Calculated properties

With PET-OMAD-S (machine-learned potential), we obtain for Al<sub>3</sub>B<sub>3</sub>N<sub>3</sub>Sb<sub>2</sub>P (P-62m) (remark: doubtful: it includes the strain energy of another functional's geometry) a mixing energy relative to AlBNP and AlBNSb in the P-6m2 structure of -48.19 meV atom⁻¹.
With PBE+D3(BJ), we obtain for Al3B3N3SbP2 (P-62m) (remark: doubtful: the cell and its end members may not have kept one structure) a mixing energy relative to AlBNP and AlBNSb in the P-6m2 structure of -51.69 meV atom⁻¹.